First-principles data

r²SCAN+rVV10 predicts that orthorhombic La4BiNTe [Cmcm, orthorhombic] has a states at the Fermi level of 0.60 per eV per atom.
DFT-r2SCAN gives rhombohedral La6RhIr2Pd [R3, rhombohedral] a states at the Fermi level of 0.66 per eV per atom.
DFT-r2SCAN gives Au5SnSi [P4/mmm] a states at the Fermi level of 0.33 per eV per atom.
DFT-r2SCAN gives AgGa9Al2 [C2/m] a states at the Fermi level of 0.34 per eV per atom.
DFT-r2SCAN gives orthorhombic CePdIn2 [Cmcm, orthorhombic] a states at the Fermi level of 0.68 per eV per atom.
DFT-r2SCAN gives cubic Mn2CrGe [F-43m, cubic] a states at the Fermi level of 0.45 per eV per atom.
DFT-r2SCAN predicts that cubic Co2PtS4 [Fd-3m, cubic] has a states at the Fermi level of 0.45 per eV per atom.
r²SCAN+rVV10 predicts that trigonal Pt3Rh2Se10 [P-3m1, trigonal] has a states at the Fermi level of 0.30 per eV per atom.
DFT-r2SCAN predicts that rhombohedral ordered ZrAs0.75P0.25 [R-3m, rhombohedral] has a states at the Fermi level of 0.45 per eV per atom.
DFT-r2SCAN gives BaRh2In3 [Cmcm] a states at the Fermi level of 0.45 per eV per atom.
DFT-r2SCAN gives orthorhombic Rh2Zn5 [Pbam, orthorhombic] a states at the Fermi level of 0.33 per eV per atom.
DFT-r2SCAN gives orthorhombic V2Ru5Ir [Amm2, orthorhombic] a states at the Fermi level of 1.04 per eV per atom.
DFT-r2SCAN predicts that rhombohedral Sc2RhZn3 [R-3m, rhombohedral] has a states at the Fermi level of 0.70 per eV per atom.
r²SCAN+rVV10 gives Rb2Au2UTe4 [C2/m] a states at the Fermi level of 0.27 per eV per atom.
DFT-r2SCAN gives orthorhombic Y2NiRh [Amm2, orthorhombic] a states at the Fermi level of 0.54 per eV per atom.
DFT-r2SCAN gives V6IrGa [Pm-3] a states at the Fermi level of 0.93 per eV per atom.
DFT-r2SCAN predicts that Ti2Ru3Si [Cmmm] has a states at the Fermi level of 0.13 per eV per atom.
DFT-r2SCAN gives hexagonal EuGe3 [P6_3/mmc, hexagonal] a states at the Fermi level of 0.44 per eV per atom.
r²SCAN+rVV10 gives Ba2RhInN [P4/mmm] a states at the Fermi level of 0.59 per eV per atom.
DFT-r2SCAN predicts that hexagonal Ba5Ga2Al3Ge [P-6m2, hexagonal] has a states at the Fermi level of 0.24 per eV per atom.
DFT-r2SCAN predicts that orthorhombic La2RuIrIn4 [Amm2, orthorhombic] has a states at the Fermi level of 0.38 per eV per atom.
DFT-r2SCAN gives orthorhombic V4C3 [Cmmm, orthorhombic] a states at the Fermi level of 0.61 per eV per atom.
DFT-r2SCAN gives Yb2Fe17 [P63/mmc] a states at the Fermi level of 0.87 per eV per atom.
DFT-r2SCAN gives tetragonal Sc5SnSi2 [I4/mcm, tetragonal] a states at the Fermi level of 0.94 per eV per atom.
DFT-r2SCAN gives tetragonal La2Ni4SnSb3 [P-4m2, tetragonal] a states at the Fermi level of 0.53 per eV per atom.
r²SCAN+rVV10 gives monoclinic La6Se5S [C2/m, monoclinic] a states at the Fermi level of 0.58 per eV per atom.
DFT-r2SCAN gives orthorhombic TiMnSb [Pnma, orthorhombic] a states at the Fermi level of 0.29 per eV per atom.
DFT-r2SCAN predicts that rhombohedral LaPdO3 [R-3c, rhombohedral] has a states at the Fermi level of 0.30 per eV per atom.
DFT-r2SCAN predicts that cubic VW [Pm-3m, cubic] has a states at the Fermi level of 0.86 per eV per atom.
DFT-r2SCAN predicts that orthorhombic LaCo6Zn6 [Immm, orthorhombic] has a states at the Fermi level of 0.36 per eV per atom.
DFT-r2SCAN gives Ni8Zn2As [Immm] a states at the Fermi level of 0.75 per eV per atom.
DFT-r2SCAN predicts that cubic ScZrFe2 [Fm-3m, cubic] has a states at the Fermi level of 1.12 per eV per atom.